With DFT-PBE, we obtain for trigonal C<sub>3</sub>PbSi<sub>2</sub> [P3m1] (at p = 6 GPa) a softest optical mode frequency at q = 0 (negative if unstable) of 98.38 1/cm.

With DFT-HSE06, we obtain for rhombohedral ordered Al<sub>0.2</sub>Sc<sub>0.8</sub>N [R-3m] a calculated VBM–CBM gap of 1.2 eV.